DFT results

Task: estimate the RPA@r2SCAN result for As5P3 [P1] (P1 order with 58% unlike pairs).
Answer: total energy minus that of the P1 configuration in which 75% of pairs are unlike -7.233 meV per atom

Q: What does DFT-PBEsol give for Cs4Se2TeS3 [P1] (P1 order with 25% unlike pairs) (remark: doubtful: a label or description may not fit the structure that was computed)?
A: The total energy minus that of the P1 configuration in which 75% of pairs are unlike is -0.002 meV per atom.